reaction of MoI₄ with CH₃OH to form Mo(CH₃O)I₃ and HI in the gas phase by PBE0-D3(BJ)//ωB97X-D3(BJ) (remark: the same calculation in ωB97M-V missed its lab check on activation energies; the saddle lies below the separated products) => 298 K activation enthalpy for the triplet channel measured from the separated-reactant asymptote 25.2 kJ mol⁻¹
gas-phase abstraction MoH2(EtCp)2 + NH2 → MoH(EtCp)2 + NH3 by PBE0-D3(BJ)//ωB97X-D3(BJ) (remark: the same calculation in ωB97M-V missed its lab check on activation energies) => enthalpy barrier at 298 K with respect to the free reactants on the doublet potential energy surface -15.7 kJ mol⁻¹
gas-phase abstraction Co(Me-amd)2 + CH3 → Co(CH3NC(CH3)NCH2)(Me-amd) + CH4, Me-amd: N,N'-dimethylacetamidinate by r²SCAN-D4//ωB97X-D3(BJ) (remark: the same calculation in ωB97M-V missed its lab check on activation energies) => 298 K activation enthalpy for the triplet channel measured from the separated-reactant asymptote 13.8 kJ mol⁻¹
abstraction reaction GeCl₂ + SiCl₃ → GeCl + SiCl₄ in the gas phase by PW6B95-D3(BJ)//ωB97X-D3(BJ) (remark: the same calculation in ωB97M-V missed its lab check on activation energies) => enthalpy barrier at 298 K with respect to the free reactants on the doublet potential energy surface -34.7 kJ mol⁻¹
gas-phase silylation Sc(Me-amd)Cp2 + SiH4 → Sc(Me-amd)(SiH3)Cp + CpH, Me-amd: N,N'-dimethylacetamidinate by ωB97M-V//ωB97X-D3(BJ) (remark: not checked against measurements) => activation enthalpy at 298 K relative to the separated reactants on the singlet surface 186.9 kJ mol⁻¹
abstraction reaction RhCl(CO)₂ + GeH₃ → Rh(CO)₂ + GeH₃Cl in the gas phase by r²SCAN-D4//ωB97X-D3(BJ) (remark: the same calculation in ωB97M-V missed its lab check on activation energies; the saddle lies below the separated products) => enthalpy barrier at 298 K with respect to the free reactants on the doublet potential energy surface -85.0 kJ mol⁻¹
abstraction reaction SiH(CH₃)₃ + CF₃ → Si(CH₃)₃ + CHF₃ in the gas phase by ωB97M-V//ωB97X-D3(BJ) (remark: this method missed its lab check on activation energies) => enthalpy barrier at 298 K with respect to the free reactants on the doublet potential energy surface 13.9 kJ mol⁻¹
the gas-phase protolysis BCl3 + CH3CH2OH → BCl2OCH2CH3 + HCl by r²SCAN-D4//ωB97X-D3(BJ) (remark: the same calculation in ωB97M-V missed its lab check on activation energies) => activation enthalpy at 298 K relative to the separated reactants on the singlet surface 4.3 kJ mol⁻¹
gas-phase abstraction MoCp2Cl2 + CH3 → MoCp2Cl + CH3Cl by PBE0-D3(BJ)//ωB97X-D3(BJ) (remark: the same calculation in ωB97M-V missed its lab check on activation energies) => enthalpy barrier at 298 K with respect to the free reactants on the doublet potential energy surface 30.1 kJ mol⁻¹
the gas-phase ligand exchange RuH3(O)F + SiH4 → RuH4(O) + SiH3F by CCSD(T)//ωB97X-D3(BJ) (remark: not checked against measurements; a species has a lower, rearranged form; its basis overbinds saddles with such heavy atoms, so the barrier is probably too low) => activation enthalpy at 298 K relative to the separated reactants on the singlet surface -0.3 kJ mol⁻¹
the gas-phase protolysis ReF6 + HI → ReF5I + HF by CCSD(T)//ωB97X-D3(BJ) (remark: the same calculation in ωB97M-V missed its lab check on activation energies; strong spin-orbit coupling is left out; its basis overbinds saddles with such heavy atoms, so the barrier is probably too low) => enthalpy barrier at 298 K with respect to the free reactants on the doublet potential energy surface 105.8 kJ mol⁻¹
reaction of RuCl₃F with HF to form RuCl₂F₂ and HCl in the gas phase by PBE0-D3(BJ)//ωB97X-D3(BJ) (remark: the same calculation in ωB97M-V missed its lab check on activation energies; a ground state's spin is unsure; spin-contaminated) => activation enthalpy at 298 K relative to the separated reactants on the singlet surface 40.6 kJ mol⁻¹
reaction of ReCl₅ with H₂O₂ to form Re(OOH)Cl₄ and HCl in the gas phase by PBE0-D3(BJ)//ωB97X-D3(BJ) (remark: the same calculation in ωB97M-V missed its lab check on activation energies; strong spin-orbit coupling is left out) => 298 K activation enthalpy for the triplet channel measured from the separated-reactant asymptote 6.0 kJ mol⁻¹
the gas-phase oxidative addition Cu(hfac) + N2H4 → Cu(hfac)(NH2)2, hfac: hexafluoroacetylacetonate by r²SCAN-D4//ωB97X-D3(BJ) (remark: the same calculation in ωB97M-V missed its lab check on activation energies; spin-contaminated) => activation enthalpy at 298 K relative to the separated reactants on the singlet surface -50.1 kJ mol⁻¹
reaction of Sn(CH₃)₃I with HI to form Sn(CH₃)₂I₂ and CH₄ in the gas phase by CCSD(T)//ωB97X-D3(BJ) (remark: the same calculation in ωB97M-V missed its lab check on activation energies; its basis overbinds saddles with such heavy atoms, so the barrier is probably too low) => activation enthalpy at 298 K relative to the separated reactants on the singlet surface 84.1 kJ mol⁻¹
gas-phase oxidative addition of CH₃OH to CuI to form CuH(CH₃O)I by CCSD(T)//ωB97X-D3(BJ) (remark: the same calculation in ωB97M-V missed its lab check on activation energies; a large T1 diagnostic; its basis overbinds saddles with such heavy atoms, so the barrier is probably too low) => 298 K activation enthalpy for the triplet channel measured from the separated-reactant asymptote 284.3 kJ mol⁻¹